formula	space group	functional	result
GeAsTe	R-3m, rhombohedral	r2SCANh	formation energy per atom -0.01 eV/atom
CsP	P2<sub>1</sub>2<sub>1</sub>2<sub>1</sub>, orthorhombic	r2SCAN+rVV10	shear modulus G 8 GPa; elastic modulus 21 GPa